Simulation summary

Calculations on Bi substituting for Te (site 2 of 3) in WMo3Se5Te3 (Pm) (1 in 6) with HSE06+D3(BJ) yield a calculated maximum gap around the Fermi energy of 0.667 eV and a calculated HOMO-LUMO gap of 0.000 eV.
With DFT-HSE06, we obtain for the Mg_Sc defect (site 2 of 2) in Al2ScN3 (Cm) (1 in 6) a calculated maximum gap around the Fermi energy of 3.989 eV, a calculated HOMO-LUMO gap of 0.560 eV, a total spin moment per cell of 1 Bohr magnetons and a largest atomic spin magnetic moment of 0.289 Bohr magnetons.
With PBEsol+D3(BJ), we obtain for the Cu_i⁰ defect in Al2Ga4PAs5 (Pm) (24-atom cell) a calculated maximum gap around the Fermi energy of 0.898 eV and a calculated HOMO-LUMO gap of 0.000 eV.
Calculations on the Ga_Li defect in ilmenite-type NbLiO3 (1 in 8) with DD-r2SCANH yield a calculated maximum gap around the Fermi energy of 3.339 eV and a calculated HOMO-LUMO gap of 3.212 eV. As measured, undoped NbLiO3 (R3c) has a band gap of 4.0 eV (approximate value).